Simulation summary

According to rev-vdW-DF2, the band of the antisymmetric Hf-O stretch of OH bonded to two Hf (the higher in wavenumber of 2 such; one mode per cell) at the reacting site after the step O-HfCl3* + H2O → O-HfCl2(OH)* + HCl (earlier: HfCl4 binds at O-H and loses Cl as HCl) on amorphous HfO2 with 6.7 OH per nm² (1.2 nm² cell) (remark: one small patch, and a learned potential made the glass; the product may have lower forms) has a d_avg of the bonds involved in the stretching mode of 2.086 Å.
At the r²SCAN+rVV10 level, the band of the O-H stretch of OH bonded to Ga and Ti (one mode per cell) at the reacting site after the step O-H* + TiCl4 → O-TiCl3* + HCl on amorphous InGaZnO4 with 6.9 OH per nm² (1.2 nm² cell) (remark: one small patch, and a learned potential made the glass; the product may have lower forms) shows a d_avg of the bonds involved in the stretching mode of 0.969 Å and a longitudinal interatomic force constant (Cartesian IFC) of the bond of 46.5 eV/Å².
According to r²SCAN+rVV10, the band of the O-H stretch of weakly hydrogen-bonded OH bonded to Si (one mode per cell) at the reacting site before the step O-SiMe3* + ZnEt2 → O-ZnEt* + SiMe3Et (earlier: SiMe3(NMe2) binds at O-H and loses NMe2 as HNMe2) on α-cristobalite SiO2(101) with 4.9 single silanols per nm² (1.6 nm² cell) has a d_avg of the bonds involved in the stretching mode of 0.964 Å, a longitudinal interatomic force constant (Cartesian IFC) of the bond of 48.9 eV/Å² and a H···O hydrogen bond distance of 2.42 Å.
At the PBEsol level, the band of the Ir-C stretch of CH3 bonded to Ir (one mode per cell) at the reacting site before the step Me* + H* → CH4 (earlier: CH4 dissociates at a bond to H) on uncovered (111) face of iridium (in-plane cell area of 1.0 nm²) shows a d_avg of the bonds involved in the stretching mode of 2.107 Å.
At the PBEsol level, the band of the N-H stretch of hydrogen-bonded NH bonded to Mo and Si (one mode per cell) at the reacting site after the step N-H* + Mo(NtBu)2(NMe2)2 → N-Mo(NtBu)2(NMe2)* + HNMe2 on β-Si3N4(0001) with 6.0 NH2 and 6.0 NH per nm² (1.5 nm² cell) (remark: the product may have lower forms) shows a d_avg of the bonds involved in the stretching mode of 1.043 Å.
At the PBEsol level, the band of the C-C stretch of CH3 bonded to C (mixed with the rock of CH3 bonded to C; the higher in wavenumber of 2 such; one mode per cell) at the reacting site after the step N-H* + Hf(NEtMe)4 → N-Hf(NEtMe)3* + HNEtMe on Si(100)-(2×1), with one NH2 and one H on each dimer, and every NH2 on the same side of the row (1.2 nm² cell) (remark: the product may have lower forms) shows a d_avg of the bonds involved in the stretching mode of 1.527 Å.
At the PBEsol level, the band of the antisymmetric C-H stretch of CH3 bonded to Si (6 modes per cell) at the reacting site before the step O-SiMe3* + ZnEt2 → O-ZnEt* + SiMe3Et (earlier: SiMe3(NMe2) binds at O-H and loses NMe2 as HNMe2) on OH-terminated α-Al2O3(0001) with 15.3 bridging OH nm⁻² (in-plane cell area of 1.4 nm²) shows a d_avg of the bonds involved in the stretching mode of 1.105 Å.
At the rev-vdW-DF2 level, the band of the C-C stretch of CH bonded to two C and Mo (mixed with the bend of CH bonded to two C and two Mo; C-C stretch of CH bonded to two C and two Mo; the 2nd highest in wavenumber of 3 such; one mode per cell) at the reacting site after the step C5H5* → C5H4* + H* (earlier: Cp is adsorbed alone) on uncovered (110) face of molybdenum (in-plane cell area of 1.1 nm²) (remark: the product may have lower forms) shows a d_avg of the bonds involved in the stretching mode of 1.439 Å.
According to rev-vdW-DF2, the band of the C-C stretch of CH bonded to two C and Pt (mixed with the bend of CH bonded to two C and Pt; C-C stretch of CH3 bonded to C; the highest in wavenumber of 3 such; one mode per cell) at the reacting site after the step Pt(MeCp)Me3 → Pt(MeCp)Me2* + Me* on Ru(0001) with hcp-site O at one-quarter-monolayer coverage in a (2×2) arrangement (in-plane cell area of 1.0 nm²) (remark: the product may have lower forms) has a d_avg of the bonds involved in the stretching mode of 1.428 Å.
At the PBEsol level, the band of the antisymmetric Ga-N stretch of N bonded to three Ga and Si (mixed with the Ga-N stretch of N bonded to two C and Ga; the lower in wavenumber of 2 such; one mode per cell) at the reacting site after the step SiMe3(NMe2) → SiMe3* + NMe2* on pristine GaN(10-10) (in-plane cell area of 1.0 nm²) (remark: the product may have lower forms) shows a d_avg of the bonds involved in the stretching mode of 2.005 Å.